HSE06 ΔSCF on r2SCAN geometries run on low-density amorphous InGaZnO4 (5.53 g/cm³), In atom (neighbours O at 2.06, 2.10, 2.13, 2.14 and 2.40 Å; nearest metal Ga at 3.22 Å), sample 6, generated by quenching, no defect introduced (remark: not checked against measurements; a learned potential made the glass) finished: In 3d binding energy relative to the average for indium in the defect-free film = 0.07 eV